crystal  symmetry  system  theory  result
AlCo₅NbTi  P4/mmm  vanadium substituting for Ti, 1 in every 4 substituted  PBEsol  substitution energy E_sub 0.72 eV
AgAu₂Pd₄  C2/c  -  EAM (force field)  transverse sound velocity v_t of the polycrystalline aggregate 1.664 km s⁻¹; elastic Debye temperature θ_D 224.2 K
Cl₆K₂LiSc  I4/m  -  MACE-MPA-0+D3(BJ) (machine-learned potential)  modulus of rigidity (Hill average) 12.94 GPa; polycrystalline Young's modulus (Hill) 33.66 GPa; C11 45.67 GPa; C12 14.68 GPa; C13 22.22 GPa; C33 44.15 GPa
Ni2SnSb  Pbcm  (010) surface, 10.2 Å film  PBEsol  DOS near E_F (about ±0.2 eV) 0.591 states/eV per atom